According to TM, VTiHfTe₆ (space group P3m1) (+1.6% isotropic strain within the (0001) plane) has a magnetic moment of 0.1 μB/atom.
According to BEEF-vdW, Mn₁₂Si₅ (space group R32) has a magnetic moment of 1.0 μB/atom.
According to AM05, Al₃Co₄Ti (space group I4/mmm) has a magnetic moment of 0.1 μB/atom.
According to PBEsol+SOC, Ir₃Fe (space group P6₃/mmc) (remark: not the ground state) has a magnetic moment of 0.6 μB/atom.
At the HSE12 level, CoIn₄ (space group Ibam) (cell parameters taken from Mg₄Co) (remark: doubtful) shows a magnetic moment of 0.3 μB/atom.
According to hybrid DFT (HSE06), MnBiCu₂Se₄ (space group I4̄2m) (cell parameters taken from Cu₂InMnSe₄) has a magnetic moment of 0.5 μB/atom.
According to r2SCAN-L, WMnP₂ (space group P6₃/mmc) has a magnetic moment of 0.5 μB/atom.
According to hybrid DFT (HSE06), V₂MgO₄ (space group I4₁/amd) (external pressure of 5 GPa) has a magnetic moment of 0.0 μB/atom.
At the LDA+SOC level, SnCoO₃ (space group R3̄) (ε_[0001] = -3%, uniaxial) shows a magnetic moment of 0.6 μB/atom.
According to HSE06+D3(BJ), VTa₂TiS₈ (space group P2/m) has a magnetic moment of 0.2 μB/atom.
According to DFT (r2SCAN), Mn₇MgS₄Se₄ (space group P3m1) (remark: not the ground state) has a magnetic moment of 2.2 μB/atom.
At the HSEsol level, InTmTe₂ (space group R3̄m) shows a magnetic moment of 0.5 μB/atom.